{"formula": "PdAuSn8", "sg": "C222", "case": "1 + 1 superlattice", "xc": "r2SCAN meta-GGA", "computed band gap Eg [eV]": 0.00}
{"formula": "cubic antiperovskite Ca₃GeO", "xc": "vdW-DF-cx", "remark": "doubtful: it includes the strain energy of another functional's geometry", "heat of formation [eV atom⁻¹]": -1.82}
{"formula": "YCd3", "sg": "Fm-3m", "xc": "HSE06 hybrid DFT", "density of states within about 0.4 eV of the Fermi energy [states/eV per atom]": 0.287}
{"formula": "SnS2", "sg": "I-42d", "xc": "DFT (PBEsol)", "electron effective mass m* [m₀]": 0.29}
{"formula": "Pb₃SnO", "sg": "Pm3̄m", "xc": "DFT (PBEsol)", "volume per atom [Å3/atom]": 25.0}
{"formula": "ZrTi2NiSi4", "sg": "Pm", "xc": "LAK", "computed band gap Eg [eV]": 0.00}
{"formula": "Cu₃Ag₃Al₂", "sg": "P2₁/m", "case": "2/2 SL", "xc": "HSE06 hybrid DFT", "heat of formation [eV atom⁻¹]": -0.07}
{"formula": "UAs2O6", "sg": "C2/m", "xc": "HSE06+D3(BJ)", "remark": "doubtful", "electron effective mass m* [m₀]": 7.68}
{"formula": "HfPd", "sg": "P4/nmm", "xc": "MVS", "remark": "doubtful: the average over energy may be far from the value at the Fermi level itself, and can even change the other way", "density of states within about 0.4 eV of the Fermi energy [states/eV per atom]": 0.788}
{"formula": "Cr₃Fe₃N₂", "sg": "P312", "case": "2/2 SL", "xc": "MACE-MPA-0 (machine-learned potential)", "K0 [GPa]": 162}
{"formula": "Na₂ZnFeF₆", "sg": "C2/m", "case": "1/1 SL", "xc": "r2SCAN meta-GGA", "remark": "doubtful: it includes the strain energy of another functional's geometry", "heat of formation [eV atom⁻¹]": -2.66}
{"formula": "α-PbO2-type SnO₂", "xc": "r²SCANh", "median of the energy distribution of optical transitions [eV]": 10.69}